DFT results

formula	space group	case	method	remark	result	expt.
WSSe	P3m1, #156	-	PBE+D3(BJ)	-	lattice parameter a 3.215 Å; c-axis lattice parameter 24.91 Å; D_calc 8.783 g/cm3; mean nearest-neighbour (NN) spacing 2.462 Å	-
TaNbO5	Pmn21	-	DFT (PBEsol)	-	lattice parameter a 3.835 Å; cell length b 3.900 Å; c-axis lattice parameter 12.95 Å; D_calc 6.067 g/cm3; mean nearest-neighbour (NN) spacing 1.885 Å	-
FeGa2Te4	P-42m, #111	-1% (001) biaxial strain	DFT (PBE)	-	lattice parameter a 5.915 Å; c-axis lattice parameter 6.154 Å; D_calc 5.442 g/cm3; mean nearest-neighbour (NN) spacing 2.619 Å; shortest Te–neighbor distance in the first coordination shell 2.596 Å; maximum first-shell Te–neighbour separation r_max 2.676 Å	-
HfZrVN3	P3m1, #156	-1.6% (0001) biaxial strain	DFT (r2SCAN)	doubtful	lattice parameter a 3.105 Å; c-axis lattice parameter 7.623 Å; D_calc 9.465 g/cm3; mean nearest-neighbour (NN) spacing 2.167 Å; shortest Zr–neighbor distance in the first coordination shell 2.231 Å; maximum first-shell Zr–neighbour separation r_max 2.291 Å	-
PbCd2F6	I4/mmm, #139	+3% (001) biaxial strain	DFT (PBE)	-	lattice parameter a 4.081 Å; c-axis lattice parameter 16.78 Å; D_calc 6.490 g/cm3; mean nearest-neighbour (NN) spacing 2.448 Å; shortest Pb–neighbor distance in the first coordination shell 2.556 Å; maximum first-shell Pb–neighbour separation r_max 2.556 Å	-
K2BiNbS6	P4/m, #83	pressurized to 6 GPa	DFT (PBE)	-	lattice parameter a 6.434 Å; c-axis lattice parameter 5.376 Å; D_calc 4.271 g/cm3; mean nearest-neighbour (NN) spacing 2.530 Å; average distance from the Bi site to its 6 nearest neighbors 2.718 Å	-
Hf5N5O2	C2/m, #12	-1.5% uniaxial deformation along [010]	DFT (r2SCAN)	-	lattice parameter a 10.38 Å; cell length b 3.005 Å; c-axis lattice parameter 9.092 Å; D_calc 12.09 g/cm3; mean nearest-neighbour (NN) spacing 2.154 Å; shortest Hf–neighbor distance in the first coordination shell 2.106 Å	-
kesterite-type Cu2ZnSnS4	-	-	DFT (r2SCAN)	-	lattice parameter a 5.413 Å; c-axis lattice parameter 10.82 Å; D_calc 4.602 g/cm3; mean nearest-neighbour (NN) spacing 2.322 Å	a = 5.424, c = 10.861 Å (kesterite), density = 4.49 g/cm³ (tetragonal)